RhNi₃ (Pm3̄m), (111) face, film 6.2 angstroms in thickness; HSEsol; D(E) averaged from about 0.2 eV below to about 0.2 eV above E_F: 0.258 states/eV per atom; spin polarisation in the vicinity of the Fermi level: -19.88 %; largest on-site spin moment: 1.133 μ_B